First-principles data

According to HSE06 (relaxed in HSE06), H_i in low-density a-InGaZnO₄ (ρ = 4.75 g/cm³) (Fermi level at the conduction band minimum, against ½H2) (remark: a learned potential made the glass; the activation energy is too high, to judge by measurements) has a standard deviation over samples of the lowest formation energy plus long-range migration barrier (charge +1) of 0.16 eV.
According to HISS, hydrogen interstitial defect in amorphous In-Hf-Zn oxide of metal composition In:Hf:Zn = 3:1:2 (Fermi level at the conduction band minimum, against ½H2) (remark: a learned potential made the glass; the activation energy is too high, to judge by measurements on In-Ga-Zn oxides) has a standard deviation over samples of the lowest formation energy plus long-range migration barrier (charge +1) of 0.06 eV.
At the HSE level, hydrogen interstitial defect in amorphous In-Ga-Zn oxide of metal composition In:Ga:Zn = 4:1:1 (Fermi level at the conduction band minimum, against ½H2) (remark: a learned potential made the glass; the activation energy is too high, to judge by measurements) shows a standard deviation over samples of the lowest formation energy plus long-range migration barrier (charge +1) of 0.13 eV.